{"formula": "V_Si near the polar-face nitrided SiO2–4H-SiC interface", "case": "1.3 Å into the 4H-SiC from interface 2, the C face, (000-1), of 4H-SiC against nitrided SiO2, at a site bonded to 2 C + 2 N", "xc": "HISS", "remark": "one site in one model; shallow levels aren't counted; the defect moves or rebonds away from this site; includes a wider rearrangement of the stack", "equilibrium charge state for EF = E_VBM of 4H-SiC [e]": 2, "most stable charge state when EF lies at the CBM of 4H-SiC [e]": -3}